Computed values

## LiBrO4·3H2O [P63mc, #186]
r2SCAN+rVV10 and r2SCAN results
Fröhlich polaron constant α of conduction electrons: 3.22
E_b (electron polaron): 220 meV
conduction-band polaron mass: 1.8 m0
Fröhlich α (holes): 9.98
mean LO phonon frequency ω_LO: 65 meV

## potassium beryllium fluoride K2BeF4 [Pnma, #62]
DFT-r2SCAN results
Fröhlich polaron constant α of conduction electrons: 5.62
Fröhlich α (holes): 20.7
mean LO phonon frequency ω_LO: 37 meV

## sodium aluminum telluride NaAlTe2 [I4/mcm, #140]
r2SCAN+rVV10 and r2SCAN results
Fröhlich polaron constant α of conduction electrons: 1.23
E_b (electron polaron): 25 meV
conduction-band polaron mass: 0.38 m0
mean LO phonon frequency ω_LO: 20 meV

## strontium bismuth indium oxide Sr2BiIn3O8 [R3m, #160]
DFT-r2SCAN results
Fröhlich polaron constant α of conduction electrons: 1.73
E_b (electron polaron): 107 meV
conduction-band polaron mass: 0.88 m0
Fröhlich α (holes): 3.11
hole-polaron binding energy E_b: 199 meV
mean LO phonon frequency ω_LO: 61 meV

## MgB2C2 [Pnnm, #58]
DFT-r2SCAN results
Fröhlich polaron constant α of conduction electrons: 0.604
E_b (electron polaron): 46 meV
conduction-band polaron mass: 0.71 m0
Fröhlich α (holes): 0.655
hole-polaron binding energy E_b: 50 meV
hole polaron effective mass: 0.96 m0

## lanthanum silver gallium sulfide La2AgGaS5 [Cmc21, #36]
DFT-r2SCAN results
Fröhlich polaron constant α of conduction electrons: 1.61
E_b (electron polaron): 51 meV
conduction-band polaron mass: 0.87 m0
mean LO phonon frequency ω_LO: 31 meV

## Sc2TeO6 [P321, #150]
DFT-r2SCAN results
Fröhlich polaron constant α of conduction electrons: 2.34
E_b (electron polaron): 191 meV
conduction-band polaron mass: 1.5 m0
mean LO phonon frequency ω_LO: 79 meV

## K2Na(NH2)3 [P42/m, #84]
DFT-r2SCAN results
Fröhlich polaron constant α of conduction electrons: 4.04
E_b (electron polaron): 154 meV
conduction-band polaron mass: 1.2 m0
Fröhlich α (holes): 18.8
mean LO phonon frequency ω_LO: 36 meV